Os_Pt defect in a free-standing 1T-PtSe2 monolayer was studied in r²SCAN+rVV10+SOC (remark: such values missed their lab check), where its trap level Et − Ev (−/2−) equals 1.97 eV, its trap depth Ec − Et (−/2−) equals -0.57 eV and its ε(-1/-2) − E_vac equals -3.78 eV.
Within r²SCAN+rVV10, a Mo dopant on an In site (MoIn) in zinc-blende indium monoantimonide [F-43m] (remark: the spin is unsure) is found to have a number of unpaired electrons in the +1 charge state of 2 and a local magnetic moment on the Mo atom in charge state +1, within its PAW sphere of 1.88 μ_B.
Within DD-r²SCAN, interstitial C in beta-Ga2O3 [C2/m] (net spin 0 μB at charge +4 and 1 μB at charge +3) (remark: one charge is never the lowest (negative U)) is found to have a ΔQ (+4/+3) of 3.02 amu^½ Å and a max. atomic displacement, +4/+3 of 0.23 angstrom.
Na_Pb at the 180° domain wall parallel to (100) in the tetragonal phase of PbTiO3 (epitaxially strained to SrTiO3 (a and b fixed), charge state q = -1, defect at fractional coordinates (0, 0, 0) of the non-polar parent cell, one defect per 65 Å² of wall) was studied in r²SCAN+rVV10 (remark: not checked against measurements; uncorrected for its images' field, which can attract the wall), where its domain-wall binding energy of the defect (positive = bound) equals 0.106 eV and its absolute energy difference between the two domains equals 0.000 eV.
Within PW6B95-D3(BJ)//ωB97X-D3(BJ), the gas-phase abstraction Rh(C2H4)2(acac) + CH3 → Rh(CH3C(O)CHC(CH2)O)(C2H4)2 + CH4 (acac: acetylacetonate) (remark: the same calculation in ωB97M-V missed its lab check on transition metals' reaction enthalpies) is found to have a ΔH_rxn at 298 K of -51.6 kJ mol⁻¹.
Al7Au3Lu [R-3c] (geometry optimized at the r²SCAN level) was studied in r²SCAN + Boltzmann transport with a constant mean free path (remark: this method missed its lab check; so anisotropic that a polycrystal's value can lie far from the mean), where its apparent Hall density at T = 295 K based on the magnitude of the average RH equals 0.674 ×10²² cm⁻³ and its Hall mobility per nm of mean free path at 295 K equals 3.37 cm²/Vs.
LaPdSn [P-62m] (r2SCAN structure) was studied in HSE06 hybrid DFT, where its resistivity–mean free path product for transport along a, constant-λ approximation equals 72.0 ×10⁻¹⁶ Ω m², its c-axis ρ₀λ figure of merit in the constant-mean-free-path approximation equals 25.5 ×10⁻¹⁶ Ω m² and its ratio λ/⟨σ⟩ of mean free path to direction-averaged conductivity (constant λ) equals 44.8 ×10⁻¹⁶ Ω m².
Within HSE06 on r²SCAN geometries, an In atom (bonded to 5 O at 2.08 to 2.33 Å) in amorphous indium gallium zinc oxide with an atomic ratio of In:Ga:Zn = 2:1:1 (sample 5, generated by quenching, no defect introduced) (remark: such values missed their lab check, which had only other elements; a learned potential made the glass; the sign means little, as η is near 1) is found to have a C_Q (e²qQ/h) of ¹¹⁵In of -147 MHz.